Task: estimate the HSE06 result for a neutral N vacancy (next to 4 In) in In3AlN4 (Pmm2) (32-atom cell).
Answer: calculated width of the largest electronic gap close to EF 2.212 eV and calculated energy gap between occupied and unoccupied states 0.000 eV

Task: estimate the HSE06 result for a (010)-oriented surface of iron(II) pyrophosphate (P21/c) (4.9 Å film).
Answer: average nearest-neighbor distance 1.633 angstrom, film thickness (nucleus to nucleus) 3.816 angstrom and separation of the closest pair of atoms 1.522 angstrom

Q: What does PBEsol+DMFT give for neutral S_Pt in PtVS4 (C2/m) (36-atom cell)?
A: The maximum dynamically screened moment of a d shell in the paramagnetic state is 0.939 μB and the largest instantaneous d-electron local moment is 1.973 μB.

Q: What does r2SCAN-L give for a (100)-oriented surface of Ag2La2O5 (C2/m) (18.4 Å film)?
A: The calculated E_gap is 0.00 eV.

Task: estimate the AM05 result for Co_Pd (12-fold site) in InPd5Sb (P4/mmm) (1 in 20).
Answer: D(E) averaged from about 0.4 eV below to about 0.4 eV above EF 0.394 states/eV per atom, spin polarization ratio near the Fermi energy -37.06 %, total spin magnetic moment of the cell 1.002 μB and maximum site-projected spin moment 1.415 μB

Q: What does r2SCAN+D3(BJ)+SOC give for Pt9Sc2Y (P4/mmm)?
A: The D(E) averaged from about 0.4 eV below to about 0.4 eV above EF is 0.626 states/eV per atom.

Q: What does HSE06 give for RbK3Na2Li2Te4 (Fmm2)?
A: The average volume per atom is 33.5 Å^3/atom.

Q: What does MACE-MPA-0 (machine-learned potential) give for BaPdZn2 (R3m) (remark: without LO-TO splitting)?
A: The maximum zone-center phonon frequency (no LO-TO splitting) is 172 cm^-1.

Q: What does HSE06 give for Pt2Ni4Al9 (R3)?
A: The calculated E_gap is 0.00 eV.

Q: What does PET-OMat-S (machine-learned potential) give for a (110)-oriented surface of AlCo3Si5 (C2/c) (9.7 Å film)?
A: The surface energy is 1.83 J m⁻².

Q: What does PBEsol give for Al8PtCo5 (P2/m)?
A: The average volume per atom is 13.0 Å^3/atom.

Task: estimate the r2SCAN result for ordered ZrSb0.5P0.5 (P63/mmc).
Answer: average volume per atom 21.3 Å^3/atom

Task: estimate the vdW-DF result for Pd2TiHfGe4 (P4mm).
Answer: D(E) averaged from about 0.4 eV below to about 0.4 eV above EF 0.578 states/eV per atom

Task: estimate the PET-MAD-S 1.6 (machine-learned potential) result for PtSeTe (P3m1) (remark: doubtful: it relaxed to a cell whose proportions differ from the given one's by over 8%).
Answer: average volume per atom 24.1 Å^3/atom

Q: What does PBEsol give for the (11-20) surface of PdCo2NiGe2 (P3m1) (4.0 Å film)?
A: The work function Φ is 4.73 eV.

Task: estimate the WC result for a neutral C interstitial in WPtAl (I-4m2) (24-atom cell).
Answer: D(E) averaged from about 0.4 eV below to about 0.4 eV above EF 0.508 states/eV per atom

Q: What does r2SCAN give for In_Ge in PdBaGeSi2 (I4mm) (1 in 5)?
A: The D(E) averaged from about 0.4 eV below to about 0.4 eV above EF is 0.327 states/eV per atom.

Q: What does r2SCAN give for a (111)-oriented surface of Ni6BSn2 (Fm-3m) (8.7 Å film)?
A: The surface energy is 1.35 J m⁻².

Q: What does mBEEF give for a (100)-oriented surface of AlZnFe2 (I-4m2) (7.2 Å film) (remark: doubtful: it includes the strain energy of another functional's geometry)?
A: The surface energy is 1.92 J m⁻².

Q: What does DD-r2SCANH give for CoNa4O4 (P-1) (remark: not the ground state)?
A: The calculated width of the largest electronic gap close to EF is 4.588 eV, the calculated energy gap between occupied and unoccupied states is 4.588 eV and the maximum site-projected spin moment is 3.297 μB.

Q: What does r2SCAN+SOC give for a (110)-oriented surface of Au4RuSc5 (P4/mmm) (9.3 Å film) (remark: doubtful: it includes the strain energy of another functional's geometry)?
A: The surface energy is 1.36 J m⁻².

Q: What does HSE06 give for Sc3As2S (Immm)?
A: The D(E) averaged from about 0.2 eV below to about 0.2 eV above EF is 0.238 states/eV per atom.

Q: What does r2SCAN give for neutral Se_Ni in TlNi2Se2 (I4/mmm) (25-atom cell)?
A: The mean outward relaxation of the nearest neighbours around the defect is 0.483 angstrom and the displacement d_max of the most displaced host atom is 0.762 angstrom.

Q: What does HSE06 give for a neutral Ti vacancy in Ti4GeSi (P4/mcc) (24-atom cell)?
A: The D(E) averaged from about 0.4 eV below to about 0.4 eV above EF is 0.576 states/eV per atom.